Calculated properties

LAK gives Cl_O in an amorphous-Al₂O₃ stack between Mo(110) electrodes carrying 6.2×10¹⁴ additional O per cm² (1.5 Å from the outermost atomic plane of the electrode at interface 1, coordinated by 1 Al and 3 Mo, 8.9×10¹³ cm⁻²) (remark: one site in one model) a defect-induced gain in Bader electrons of the electrode of 0.46 and a Bader partial charge of Cl of -0.75 e.